First-principles data

1. cubic Ac1 Fe1 O3 (space group Pm-3m): r²SCAN+U formation energy -2.84 eV atom⁻¹
2. Mg2ZnNi3O6 (space group C2/m), double counting: following, kelvin: 600: PBEsol+DMFT at 600 K DMFT magnetic-ion character of the band-edge states (lesser of the two edge values, 0 if there is no gap or a broad band defines it) 0.0 %